1. ZrV3C4 in R-3m: PET-MAD-S 1.6 (machine-learned potential) lowest optical phonon frequency at Γ (imaginary shown as negative) 141.9 cm⁻¹